| Formula | Space group | Functional | Result |
|---|---|---|---|
| Tutton salt Rb2Cu(SO4)2·6H2O | - | DFT-r2SCAN | distance to the next valence band of its spin 0.00 eV; distance to the valence top of the other spin 0.66 eV |
| copper germanate | R-3 | DFT-r2SCAN | mean spins with what they induce (Cu) 0.88 μB |
| MgNi2O4 | I41/a | r2SCAN+U | bulk over shear modulus 2.71; longitudinal sound speed 7.33 km/s; transverse sound speed 3.64 km/s; mean sound speed 4.09 km/s; Debye temperature 567 K; minimum lattice thermal conductivity 1.8 W/(m K) |
| AcGaSe2 | P21/m | r2SCAN+rVV10 | nearest neighbours (Ga–Se) 2.47 Å; nearest neighbours (Ac–Se) 3.17 Å |
| Fe2RhPd2 | C2/m | DFT-r2SCAN | states at the Fermi level 0.59 per eV per atom |
| TaFe3Ni12 | P4/mmm | DFT-r2SCAN | states at Fermi level with spin-orbit coupling 0.55 per eV per atom; cohesive energy with spin-orbit coupling 4.92 eV/atom |
| Fr2RaNb2O7 | C2/m | DFT-r2SCAN | volume 17.8 Å³ per atom |
| Tl2GeF6 | P-3m1 | r2SCAN shifted to the HSE06 gap | onset of direct absorption at 1 per μm 6.05 eV; calculated onset above band gap 0.03 eV; onset of direct absorption at 10 per μm 6.25 eV; direct absorption at 589 nm 0.00 per μm; efficiency of an ideal solar cell 0.5 μm thick by direct absorption 0.0 % |
| C30H46 | P-1 | r2SCAN+rVV10 | mean Bader basin volume (C) 8.3 Å³; mean Bader basin volume (H) 6.8 Å³ |
| LaCoRuGa2 | I-4m2 | DFT-r2SCAN | field gradient Vzz (Ga) -4.19 ×10²¹ V/m²; field gradient's asymmetry (Ga) 0.70; quadrupole coupling size (Ga) 17.3 MHz; highest NQR line (Ga) 9.34 MHz |
| HfNbZn4 | F-43m | DFT-r2SCAN | states at Fermi level with spin-orbit coupling 0.51 per eV per atom; cohesive energy with spin-orbit coupling 3.29 eV/atom |
| K2MgPuS4 | P2/m | DFT-r2SCAN | electron mass (along a) 2.3 m_e; electron mass (along b) 2.9 m_e |
| Mg(SH)Cl | P63mc | r2SCAN+rVV10 | volume 18.5 Å³ per atom |
| FeGeSbO6 | P-31c | DFT-HSE06 | calculated least direct gap 3.52 eV; calculated band gap with spin-orbit coupling 3.51 eV |
| Ti5Ge3O | P63/mcm | DFT-r2SCAN | formation energy -1.26 eV per atom |
| NiSc2GeO6 | R3 | r2SCAN+U | Neel temperature 6.0 K; mean field temperature 7.9 K; Curie Weiss temperature -4.5 K; magnon bandwidth 2.3 meV; fastest magnon speed 1.1 km/s; slowest magnon speed 0.67 km/s |
| Sc4Mg5Zr4 | I4/m | DFT-r2SCAN | net magnetic moment 0.25 μB per atom |
| NiZrSnS3 | Cmcm | r2SCAN+rVV10 | electrons per atom (filled shells, S 3p) 4.6; band centre from the Fermi level (filled shells, S 3p) -4.28 eV |
| clinopyroxene NaScGe2O6 | - | DFT-r2SCAN | mean Bader charge (Na) 0.90 e; mean Bader charge (Sc) 2.15 e; mean Bader charge (Ge) 2.50 e; mean Bader charge (O) -1.34 e |
| Y3Cu2Ga9 | Immm | DFT-r2SCAN | mean interband ε2 from 800 to 2500 nm 38 |
| Pd2Pt3In2 | C2/m | DFT-r2SCAN | quadrupole coupling size (In) 113 MHz; highest NQR line (In) 18.8 MHz |
| La2ZnTi3O10 | I-4m2 | DFT-r2SCAN | mean electron effective mass 0.65 electron masses |
| Sr3Th2NpN6 | C2/m | DFT-r2SCAN | nearest neighbours (Np–N) 2.43 Å; nearest neighbours (Th–N) 2.49 Å; nearest neighbours (Sr–N) 2.73 Å |
| Ba8PdAgAu2 | P2/m | DFT-r2SCAN | states at the Fermi level per eV per atom of its element (Ba 5d) 0.75; states at the Fermi level per eV per atom of its element (Pd 4d) 0.048; states at the Fermi level per eV per atom of its element (Ag 4d) 0.014; states at the Fermi level per eV per atom of its element (Au 5d) 0.022 |